Simulation summary

Formula; Symmetry; System; Theory; Remark; Phonon thermal conductivity at room temperature with the defect's mass mismatch but unchanged force constants [W m⁻¹ K⁻¹]
4H-SiC; P63mc; Au on Si's site, 4H polytype, hexagonal (h) Si site, charge -1, 2 unpaired electrons, no free-carrier scattering, 1e20 defects/cm³, averaged over directions; HSE06 (partly with r2SCAN force constants) + T-matrix and Boltzmann transport; "the same calculation in r2SCAN missed its lab check on dopants that give free carriers; leaves out scattering by the defect's spin or reorientation; from a small supercell, whose images affect the defect strongly; the force constants are rough"; 142